PBEsol at r²SCAN's lattice gives a hydrogen interstitial paired with magnesium on the hafnium site in hafnium oxide (space group Pca2_1, orthorhombic) (charge -1, C1 symmetry, local vibrational mode: the 2nd highest of 2, a bend or wag of H across its bond to O) a harmonic wavenumber of 878 cm-1.

r²SCAN+rVV10 predicts that the band of the antisymmetric C-H stretch of CH3 bonded to two Al (the lower in wavenumber of 2 such; one mode per cell) at the reacting site after the step O-SiMe3* + Al2Me6 → O-Al2Me5* + SiMe4 (earlier: SiMe3(NMe2) binds at O-H and loses NMe2 as HNMe2) on (101) surface of α-cristobalite SiO2 with 4.9 Q³ silanols/nm² (1.6 nm² per periodic cell) (remark: such values missed their lab check in r2SCAN+rVV10; the product may have lower forms) has a harmonic wavenumber of 3096 cm-1, an anharmonic wavenumber (Morse estimate) of 2970 cm-1 and a harmonic wavenumber with D in place of H of 2293 cm-1.